Formula	Symmetry	Case	Method	Remark	Result	observed
B2 C2 Y1	P4/mbm	La replacing Y (La_Y), 1-in-8 replacement	LDA+SOC	-	density of states within about 0.4 eV of the Fermi level 0.171 states/eV per atom	-
Fe3 Ge1	Pm-3m	-	DFT (PBEsol)	-	lattice constant a 3.584 Å	a = 3.66 Å (cubic L1_2 (ε1))
ordered Mo0.5W0.5Se2	-	Cr replacing W (Cr_W) in a sheet, dopant: Cr, 12.5%	GFN1-xTB (tight binding)	-	calculated widest gap near the Fermi level 1.047 eV; calculated gap between filled and empty levels 1.047 eV	-
Cu3 Sn1	P63/mmc	-	DFT (PBEsol)	doubtful	density of states within about 0.2 eV of the Fermi level 0.289 states/eV per atom	-
Mg1 O4 Si1 Zn1	I212121	Al replacing Zn (Al_Zn), 1-in-4 replacement	HSEsol	-	calculated widest gap near the Fermi level 4.704 eV; calculated gap between filled and empty levels 0.000 eV	-
ZrSn2S6	C2/m	sheet, 2 layers	MACE-MPA-0+D3(BJ) (machine-learned potential)	-	cleavage energy 0.41 J/m²	-
Al1 Ga1 In1 P3	Cm	-	MS2	-	calculated band gap 1.88 eV	-
beta-GaAlO3	-	(100)-oriented surface, thickness t = 11.7 Å	DFT (PBE)	doubtful: it includes the strain energy of another functional's geometry	surface energy 0.65 J/m²	-